Computed values

- GaN(10-10) (clean surface), etch step (*N)2(*NCl)GaCl → the surface without it + GaCl(g) (GaCl leaving; once the site has reacted with 1 Cl2), cell area 0.99 nm²: HSE06-D3(BJ)//r²SCAN+rVV10 (remark: not checked against measurements; it's only for a move to another site; the product is barely a minimum) reaction energy (to the adsorbed products, before desorption) 3.49 eV
- *Al(CH3CH(CH2)CH3)2I → *Al(CH3CH(CH2)CH3)2 + *I on Al3Sc(111) (Al/Sc termination): optB88-vdW//rev-vdW-DF2 (remark: this method puts whole depositions too far uphill; an adsorbate has partly split) ΔE_rxn (species adsorbed separately) -0.21 eV